DFT results

We ran HSE06 on an Al atom (bonded to 3 N at 1.86 Å; 2.1 Å from the defect's centre; 4.0 Å into the Al0.25Ga0.75N from the interface at the Ga face (0001) of GaN) at an N vacancy (charge +1; 6.1 Å into the Al0.25Ga0.75N from the interface at the Ga face (0001) of GaN) in a stack of pseudomorphic Al0.25Ga0.75N layer on a GaN(0001) substrate (remark: one small model of the interface; the alloy is an ordered stand-in) and found that its net charge on Al from ground-state IAO population analysis is 1.00 e.